Calculated properties

- Co₂Ni₉Pt (P4/mmm, no. 123): DFT-PBE ΔHf 0.0 eV atom⁻¹
- CoGa (R-3m): DFT-PBEsol ΔHf -0.1 eV atom⁻¹; vs measured: CoGa (B2, Pm-3m): formation enthalpy -71 kJ/mol, or -0.37 eV/atom